DFT results

compound  system  theory  remark  result
N_O in amorphous In-Ga-Zn-O (In:Ga:Zn = 2:1:2)  at an O site originally bonded to Ga at 1.82 Å, In at 2.17 Å, In at 2.27 Å, In at 2.31 Å  r²SCAN  a learned potential made the glass; not checked against measurements, and a related check on crystals missed; one site in one model  reaction energy E_r for occupying the vacant O site from ½N2 (charge state going from 0 to -1, electron chemical potential at the CBM, negative if downhill) -0.28 eV; reaction energy E_r for occupying the vacant O site from ½N2 (charge state going from +2 to -1, electron chemical potential at the CBM, negative if downhill) 0.05 eV
F_O in amorphous In-Ga-Zn-O (In:Ga:Zn = 1:3:2)  at an O site originally bonded to Ga at 1.85 Å, In at 2.06 Å, In at 2.12 Å, Zn at 2.47 Å  HISS  a learned potential made the glass; not checked against measurements; one site in one model  reaction energy E_r for occupying the vacant O site from ½F2 (charge state going from 0 to +1, electron chemical potential at the CBM, negative if downhill) -3.48 eV; reaction energy E_r for occupying the vacant O site from ½F2 (charge state going from +2 to +1, electron chemical potential at the CBM, negative if downhill) -5.49 eV
N on O's site in amorphous InGaZnO4 (cooled at 270 K/ps)  at an O site originally bonded to Ga at 1.90 Å, Zn at 1.98 Å, Zn at 2.05 Å, In at 2.19 Å  HSE06 (relaxed in HSE06)  a learned potential made the glass; not checked against measurements, and a related check on crystals missed; one site in one model  reaction energy E_r for occupying the vacant O site from ½N2 (charge state going from 0 to -1, electron chemical potential at the CBM, negative if downhill) -0.30 eV
F on O's site in amorphous In-Ga-Zn oxide (In:Ga:Zn = 3:1:1)  at an O site originally bonded to In at 2.03 Å, In at 2.06 Å, In at 2.09 Å  HSE  a learned potential made the glass; not checked against measurements; one site in one model  reaction energy E_r for occupying the vacant O site from ½F2 (charge state going from 0 to +1, electron chemical potential at the CBM, negative if downhill) -4.56 eV; reaction energy E_r for occupying the vacant O site from ½F2 (charge state going from +2 to +1, electron chemical potential at the CBM, negative if downhill) -4.34 eV
Cl_O in amorphous In-Ga-Zn-O (In:Ga:Zn = 10:1:1)  at an O site originally bonded to Ga at 1.86 Å, Ga at 1.87 Å, Zn at 1.97 Å  r²SCAN  a learned potential made the glass; not checked against measurements; one site in one model; includes a lasting rearrangement of the glass  reaction energy E_r for occupying the vacant O site from ½Cl2 (charge state going from 0 to +1, electron chemical potential at the CBM, negative if downhill) -3.07 eV; reaction energy E_r for occupying the vacant O site from ½Cl2 (charge state going from +2 to +1, electron chemical potential at the CBM, negative if downhill) -0.97 eV
nitrogen substituting for oxygen in amorphous indium gallium oxide with In:Ga = 2:1  at an O site originally bonded to Ga at 1.86 Å, Ga at 1.94 Å, In at 2.26 Å  r²SCAN  a learned potential made the glass; not checked against measurements, and a related check on crystals missed; one site in one model  reaction energy E_r for occupying the vacant O site from ½N2 (charge state going from 0 to -1, electron chemical potential at the CBM, negative if downhill) -0.34 eV; reaction energy E_r for occupying the vacant O site from ½N2 (charge state going from +2 to -1, electron chemical potential at the CBM, negative if downhill) 1.45 eV
fluorine substituting for oxygen in amorphous indium zinc oxide with In:Zn = 1:2  at an O site originally bonded to Zn at 2.02 Å, Zn at 2.04 Å, In at 2.09 Å, In at 2.16 Å  HISS  a learned potential made the glass; not checked against measurements; one site in one model  reaction energy E_r for occupying the vacant O site from ½F2 (charge state going from 0 to +1, electron chemical potential at the CBM, negative if downhill) -4.69 eV; reaction energy E_r for occupying the vacant O site from ½F2 (charge state going from +2 to +1, electron chemical potential at the CBM, negative if downhill) -4.73 eV
F_O in amorphous In-Ga-Zn-O (In:Ga:Zn = 4:2:3)  at an O site originally bonded to Ga at 1.85 Å, In at 2.09 Å, In at 2.14 Å  DD-PBE0  a learned potential made the glass; not checked against measurements; one site in one model  reaction energy E_r for occupying the vacant O site from ½F2 (charge state going from 0 to +1, electron chemical potential at the CBM, negative if downhill) -4.30 eV; reaction energy E_r for occupying the vacant O site from ½F2 (charge state going from +2 to +1, electron chemical potential at the CBM, negative if downhill) -4.93 eV
fluorine substituting for oxygen in amorphous indium gallium oxide with In:Ga = 3:1  at an O site originally bonded to Ga at 2.01 Å, In at 2.07 Å, In at 2.08 Å, In at 2.28 Å  HSE06 (relaxed in HSE06)  a learned potential made the glass; not checked against measurements; one site in one model  reaction energy E_r for occupying the vacant O site from ½F2 (charge state going from 0 to +1, electron chemical potential at the CBM, negative if downhill) -3.91 eV; reaction energy E_r for occupying the vacant O site from ½F2 (charge state going from +2 to +1, electron chemical potential at the CBM, negative if downhill) -3.40 eV
one F atom replacing one O atom in a-In2O3  at an O site originally bonded to In at 2.10 Å, In at 2.18 Å, In at 2.21 Å, In at 2.22 Å  DD-PBE0  a learned potential made the glass; not checked against measurements; one site in one model  reaction energy E_r for occupying the vacant O site from ½F2 (charge state going from +2 to +1, electron chemical potential at the CBM, negative if downhill) -3.39 eV
nitrogen substituting for oxygen in amorphous gallium zinc oxide with Ga:Zn = 5:1  at an O site originally bonded to Ga at 1.81 Å, Ga at 1.84 Å, Zn at 2.08 Å  HISS  a learned potential made the glass; not checked against measurements, and a related check on crystals missed; one site in one model  reaction energy E_r for occupying the vacant O site from ½N2 (charge state going from 0 to -1, electron chemical potential at the CBM, negative if downhill) -1.00 eV; reaction energy E_r for occupying the vacant O site from ½N2 (charge state going from +2 to -1, electron chemical potential at the CBM, negative if downhill) -2.79 eV
N_O in amorphous In-Ga-Zn-O (In:Ga:Zn = 5:1:3)  at an O site originally bonded to Zn at 2.06 Å, In at 2.09 Å, In at 2.12 Å, In at 2.46 Å  HSE06 (relaxed in HSE06)  a learned potential made the glass; not checked against measurements, and a related check on crystals missed; one site in one model  reaction energy E_r for occupying the vacant O site from ½N2 (charge state going from 0 to -1, electron chemical potential at the CBM, negative if downhill) 1.09 eV